Sn2NiF6, atomically thin sheet; LDA+U; electron affinity: 4.2 eV
tetragonal Nb2FeB2 (space group P4/mbm), Fe-site Pt (Pt_Fe), 1/6 substitution; HSE06; density of states within about 0.4 eV of the Fermi level: 0.283 states/eV per atom; spin polarisation near the Fermi level: -0.85 %; net spin moment of the cell: 11.61 μB; largest spin moment on one atom: 2.903 μB
tetragonal CsCuCoS2(100) surface (space group I-4m2), film thickness 3.8 Å; r²SCAN; calculated band gap: 0.0 eV
tetragonal TiCoGe2 (space group P4/nmm), neutral Ti vacancy (V_Ti), 32-atom supercell, referenced to the pure elements; vdW-DF-cx (remark: doubtful: it includes the strain energy of another functional's geometry); defect formation energy: 2.8 eV
1T-zirconium(IV) telluride, Zr-site Ti (Ti_Zr), dopant: Ti, 25%; r2SCAN+D3(BJ); lattice constant a: 3.936 Å; lattice constant c: 6.673 Å; mean distance from the doped site to its 6 nearest neighbours: 2.807 Å; change in volume per atom: -2.808 %
UAsS (space group P4/nmm), (100) surface, 3.8 Å film; PBEsol+SOC; density of states within about 0.2 eV of the Fermi level: 1.920 states/eV per atom; largest spin moment on one atom: 0.812 μB; largest orbital moment on one atom, in size: 1.129 μB
rhombohedral Sc8CS4 (space group R-3m); HSE12s; density of states within about 0.4 eV of the Fermi level: 0.442 states/eV per atom; shear modulus (Hill average): 55.13 GPa; Young's modulus (Hill average): 137.5 GPa; elastic constant C11: 159.5 GPa; elastic constant C12: 58.23 GPa; elastic constant C13: 51.10 GPa
PdAgZn2 (space group Fm-3m), (110) surface, 8.7 Å film; TM; work function: 4.7 eV
monoclinic Sn3GeSe4 (space group Pm), Se-site Te (Te_Se) (site 1 of 4), 1/16 substitution; r2SCAN+SOC; calculated widest gap near the Fermi level: 0.807 eV; calculated gap between filled and empty levels: 0.807 eV
W2Cr, slab cut parallel to the (101) plane, ~12 Å slab cut parallel to {310} of the cubic parent structure, with Mn occupying the outermost W sites; PBEsol (remark: doubtful); net moment: 0.4 μB per atom
hexagonal HfCuZn(11-20) surface (space group P-6m2), film thickness 8.6 Å; r2SCAN+SOC; density of states within about 0.2 eV of the Fermi level: 0.928 states/eV per atom
Ca3Au4Ge2 (space group C2/m), (001) surface, 15.9 Å film; r²SCAN; density of states within about 0.2 eV of the Fermi level: 0.461 states/eV per atom